Simulation summary

Ba4Ti2PtO10 (#64), neutral Ti-site vacancy (V_Ti), supercell size: 34 atoms
functional: DFT (PBEsol)
net spin moment of the cell: 4 μB
largest spin moment on one atom: 0.619 μB

ScInAl2N4 (#82), substitutional Pb on the In site (Pb_In), doped at 1 in 4, biaxially strained by -1% in the (001) plane
functional: mBJ
remark: doubtful: the moment doesn't fit the electron count, so bands are partly filled on this k-mesh
net spin moment of the cell: 0.778 μB
largest spin moment on one atom: 0.139 μB

W3MoSe6Te2 (#156), substitutional Sb on the Se site (Sb_Se) (site 1 of 6), site fraction 1/18
functional: r2SCAN+rVV10
remark: doubtful
net spin moment of the cell: 0.435 μB
largest spin moment on one atom: 0.057 μB

ordered In0.75Ga0.25As (#38), neutral As-site vacancy (V_As) (next to 2 Ga and 2 In), supercell size: 32 atoms
functional: PW91
remark: doubtful
net spin moment of the cell: 0.421 μB
largest spin moment on one atom: 0.102 μB

3C-SiC (F-43m), Sb substituting for Si, 1 in 16
functional: DFT (PBE)
remark: doubtful
net spin moment of the cell: 0.354 μB
largest spin moment on one atom: 0.009 μB

rutile titanium dioxide (#136), substitutional Ta on the Ti site (Ta_Ti), 25% Ta-doped, under -1% (001) epitaxial strain
functional: DFT (PBE)
net spin moment of the cell: 0.914 μB
largest spin moment on one atom: 0.270 μB

GaAl5P2As4 (Cm), neutral As interstitial, 36-atom cell
functional: DFT (r2SCAN)
net spin moment of the cell: 1 μB
largest spin moment on one atom: 0.206 μB

ferroelectric lithium tantalate (#161), neutral Li-site vacancy (V_Li), supercell size: 40 atoms
functional: optB88-vdW
net spin moment of the cell: 0.999 μB
largest spin moment on one atom: 0.117 μB